First-principles data

| compound | system | theory | remark | isotropic ¹¹⁵In hyperfine coupling [MHz] | principal ¹¹⁵In hyperfine value (smallest in size) [MHz] | principal ¹¹⁵In hyperfine value (middle in size) [MHz] | principal ¹¹⁵In hyperfine value (largest in size) [MHz] |
|---|---|---|---|---|---|---|---|
| amorphous In-Ga-Zn oxide (In:Ga:Zn = 2:3:1) | In atom (neighbours O at 2.10, 2.15, 2.18, 2.18, 2.25 and 2.39 Å; nearest metal Ga at 3.07 Å; 4.1 Å from the defect) at an O vacancy with one H 6.0 Å away (charge 0; as H on metal; the missing O was bonded to 1 In and 2 Ga; the metals nearest to the vacant site are In at 2.0 Å, Zn at 2.2 Å, Ga at 2.5 Å, Ga at 3.0 Å and In at 3.1 Å) | HSE06 on r2SCAN geometries | not checked against measurements; a learned potential made the glass; this method's Ga and In couplings were 30 to 70% too small in two measured radicals; the isotropic part lacks core polarization; this form is never the stable one in HSE06 | 218 | 212 | 213 | 228 |